First-principles data

tetragonal CuZn2AlS4 [I-42m, No. 121]
functional: r2SCAN
hole mass (harmonic mean over directions): 0.779 m_e

orthorhombic ordered Sr2Al0.5Ga1.5O5 [Fmm2, No. 42]
functional: r2SCAN
remark: doubtful
hole mass (harmonic mean over directions): 1.467 m_e

monoclinic CdZn2STeSe [C2, No. 5]
functional: PBEsol
hole mass (harmonic mean over directions): 0.212 m_e
shear modulus (Hill average): 22.77 GPa
Young's modulus (Hill average): 60.42 GPa
Poisson's ratio (Hill average): 0.327
longitudinal speed of sound in a polycrystal: 4.059 km/s

tetragonal Sr4GeS5 [I4, No. 79]
functional: TM
remark: doubtful: the cell isn't fully relaxed
hole mass (harmonic mean over directions): 1.657 m_e

triclinic As2OS2 [P1, No. 1]
functional: r2SCAN+D3(BJ)
hole mass (harmonic mean over directions): 0.516 m_e

Lu2ZrO5 [C2/c]
functional: WC
remark: doubtful
hole mass (harmonic mean over directions): 2.101 m_e

monoclinic CoAsS4 [C2/m, No. 12]
functional: r2SCAN+rVV10
hole mass (harmonic mean over directions): 0.884 m_e

trigonal CaInO6I [P312, No. 149]
functional: GAM
hole mass (harmonic mean over directions): 4.351 m_e
shear modulus (Hill average): 42.95 GPa
Young's modulus (Hill average): 110.7 GPa
elastic constant C11: 197.7 GPa
elastic constant C12: 94.34 GPa

RbLiZnTe2 [P3m1]
functional: MVS
hole mass (harmonic mean over directions): 0.611 m_e

monoclinic AlGaB2Sb3As [Pm, No. 6]
functional: r2SCAN
remark: doubtful: the gap is so narrow that the bands may be inverted
hole mass (harmonic mean over directions): 0.186 m_e

monoclinic Mg4PAsI2 [P2/m, No. 10]
functional: N12
hole mass (harmonic mean over directions): 0.298 m_e

Y2Ga2Al3As7 [R3m]
functional: PBEsol
hole mass (harmonic mean over directions): 0.252 m_e